Simulation summary

formula	symmetry	case	functional	remark	result
CoTeI	Pmmn	[100] axis strained uniaxially by +1.6%	PBEsol+DMFT	-	largest lasting moment of a d shell in the paramagnet 0.193 μB; largest instantaneous moment of a d shell 1.360 μB; mass enhancement of the quasiparticles 1.539
Sr$_2$MnSO$_6$	Fm-3m	-	PBEsol+DMFT	not the ground state	largest lasting moment of a d shell in the paramagnet 4.770 μB; largest instantaneous moment of a d shell 4.794 μB
HfTiGe2O8	I-4	-	PBEsol+DMFT	-	largest lasting moment of a d shell in the paramagnet 0.036 μB; largest instantaneous moment of a d shell 1.149 μB
NiO$_2$F$_2$	P-1	-	PBEsol+DMFT	-	largest lasting moment of a d shell in the paramagnet 0.000 μB; largest instantaneous moment of a d shell 1.328 μB
Ta$_2$CrCo	I4/mmm	-	PBEsol+DMFT	-	largest lasting moment of a d shell in the paramagnet 0.705 μB; largest instantaneous moment of a d shell 1.775 μB; mass enhancement of the quasiparticles 1.805
PdPb$_2$	I4/mcm	-	PBEsol+DMFT	-	largest lasting moment of a d shell in the paramagnet 0.016 μB; largest instantaneous moment of a d shell 0.667 μB; mass enhancement of the quasiparticles 1.008
Ag$_2$Co$_5$	I4/mmm	-	PBEsol+DMFT	-	largest lasting moment of a d shell in the paramagnet 1.124 μB; largest instantaneous moment of a d shell 1.703 μB; mass enhancement of the quasiparticles 3.184
NbVRh4Sn2	Cmmm	-	PBEsol+DMFT	not the ground state	largest lasting moment of a d shell in the paramagnet 2.111 μB; largest instantaneous moment of a d shell 2.586 μB
NbAu$_3$	P4/mmm	-	PBEsol+DMFT	-	largest lasting moment of a d shell in the paramagnet 0.180 μB; largest instantaneous moment of a d shell 1.766 μB; mass enhancement of the quasiparticles 1.101
vanadium monoxide	P4/nmm	-	PBEsol+DMFT	-	largest lasting moment of a d shell in the paramagnet 0.566 μB; largest instantaneous moment of a d shell 1.810 μB; mass enhancement of the quasiparticles 1.894
HfWTi$_2$Si$_4$	Pmm2	-	PBEsol+DMFT	-	largest lasting moment of a d shell in the paramagnet 0.168 μB; largest instantaneous moment of a d shell 1.653 μB; mass enhancement of the quasiparticles 1.109
VGeP	I4mm	-	PBEsol+DMFT	-	largest lasting moment of a d shell in the paramagnet 0.157 μB; largest instantaneous moment of a d shell 1.832 μB; mass enhancement of the quasiparticles 1.198
HfNbRuCu	Pmmm	-	PBEsol+DMFT	-	largest lasting moment of a d shell in the paramagnet 0.042 μB; largest instantaneous moment of a d shell 1.754 μB; mass enhancement of the quasiparticles 1.092
Ag$_4$TiSe$_4$	I-42m	-	PBEsol+DMFT	-	largest lasting moment of a d shell in the paramagnet 0.000 μB; largest instantaneous moment of a d shell 1.544 μB
half-Heusler TiIrAs	F-43m	-	PBEsol+DMFT	-	largest lasting moment of a d shell in the paramagnet 0.000 μB; largest instantaneous moment of a d shell 1.540 μB
CoNiAgIr	Pmm2	[010] axis strained uniaxially by -0.5%	PBEsol+DMFT	-	largest lasting moment of a d shell in the paramagnet 1.198 μB; largest instantaneous moment of a d shell 1.770 μB; mass enhancement of the quasiparticles 2.616
RuGa$_2$	Fddd	-	PBEsol+DMFT	-	largest lasting moment of a d shell in the paramagnet 0.000 μB; largest instantaneous moment of a d shell 1.460 μB
D022-Mn$_3$Ga	-	-	PBEsol+DMFT	-	largest lasting moment of a d shell in the paramagnet 2.936 μB; largest instantaneous moment of a d shell 3.269 μB
FeZn$_2$	Cmcm	-	PBEsol+DMFT	-	largest lasting moment of a d shell in the paramagnet 1.846 μB; largest instantaneous moment of a d shell 2.316 μB; mass enhancement of the quasiparticles 4.488
VPd$_3$	R-3m	-	PBEsol+DMFT	-	largest lasting moment of a d shell in the paramagnet 1.716 μB; largest instantaneous moment of a d shell 2.438 μB; mass enhancement of the quasiparticles 2.567
Dy2Ni2Te	P-6m2	-	PBEsol+DMFT	-	largest lasting moment of a d shell in the paramagnet 0.111 μB; largest instantaneous moment of a d shell 1.013 μB; mass enhancement of the quasiparticles 1.217
HfTiVN$_3$	P3m1	under biaxial strain of -0.8% in the (0001) plane	PBEsol+DMFT	-	largest lasting moment of a d shell in the paramagnet 1.419 μB; largest instantaneous moment of a d shell 2.181 μB; mass enhancement of the quasiparticles 2.857
CaCrMnP$_2$	I-4m2	under biaxial strain of -1.5% in the (100) plane	PBEsol+DMFT	-	largest lasting moment of a d shell in the paramagnet 1.457 μB; largest instantaneous moment of a d shell 2.315 μB; mass enhancement of the quasiparticles 2.890
Ni2Al3	I4/mmm	-	PBEsol+DMFT	-	largest lasting moment of a d shell in the paramagnet 0.000 μB; largest instantaneous moment of a d shell 0.926 μB; mass enhancement of the quasiparticles 1.101